| Crystal | Case | Functional | Remark | ΔE_B(Ga 1s, initial state) with respect to the pristine-film Ga average [eV] | Ga 1s BE shift (initial state only, same atom, defective minus pristine) [eV] |
|---|---|---|---|---|---|
| underdense amorphous InGaZnO4 of density 5.53 g/cm³ | Ga atom (bonded to 4 O; 2.48 Å from the defect) at an O vacancy (charge +2; the missing O was bonded to 1 In and 2 Ga; nearest metals In at 2.3 Å, Ga at 2.5 Å, Zn at 2.9 Å, Ga at 3.1 Å and Ga at 3.5 Å) | r2SCAN | not checked against measurements; a learned potential made the glass; without the cell's charged background, about 0.2 eV higher per unit of positive charge; with the core hole its sign may differ | 0.18 | 0.25 |